Computed values

At the r²SCAN level, an In atom (bonded to 5 O at 2.07 to 2.24 Å) in amorphous 10:1:1 indium-gallium-zinc oxide (defect-free quenched configuration #2) (remark: such values missed their lab check, which had only other elements; a learned potential made the glass) shows a ¹¹⁵In quadrupolar coupling constant C_Q of -270 MHz and a quadrupole asymmetry parameter η of 0.73.

At the r2SCAN ΔSCF on r2SCAN+rVV10 geometries level, a C atom (bonded to 3 H and Pt; 6.3 Å above the adsorbate-free surface's top heavy atom) of intact adsorbed Pt(MeCp)Me3 on bare CoSi2(111), ending in a Si-Co-Si trilayer (coverage 0.91 per nm²) (remark: not checked against measurements; a charge-transfer final state, so the main line may lie higher) shows a C 1s binding energy plus the adsorbate-free surface's work function, minus the 1s binding energy of C bonded to 3 H and Pt in gas-phase Pt(MeCp)Me3 of 0.19 eV and a final-state (screening) part of the C 1s shift (relative to C bonded to 3 H and Pt in gaseous Pt(MeCp)Me3, after adding the adsorbate-free surface's work function) of -2.03 eV.

At the harmonic transition-state theory on optB88-vdW//rev-vdW-DF2 level, Ti(NH3)Cl2* → Ti(NH2)Cl2* + H* on N/Ti-terminated TiN(100) (remark: the same calculation in rev-vdW-DF2 missed its lab check on barriers) shows a log10 of the rate constant of the forward reaction in s⁻¹ at 200 °C of 5.8, a log10 of the rate constant of the forward reaction in s⁻¹ at 300 °C of 6.8, a log10 of the rate constant of the forward reaction in s⁻¹ at 400 °C of 7.6 and a log10 of the site-normalized backward rate constant in s⁻¹ at unit coverages, 300 °C of 2.4.

According to r2SCAN + T-matrix and Boltzmann transport, Na_i in c-boron nitride (net charge +1 per defect, number density 1 x 10^20/cm^3, scattering by free charge carriers excluded) (remark: this method missed its lab check on dopants that give free carriers; the defect's scattering is probably a little low) has a relative reduction in κ_ph (300 K) of 62 % and an increase in inverse thermal conductivity at room temperature of 2.0 m K/kW.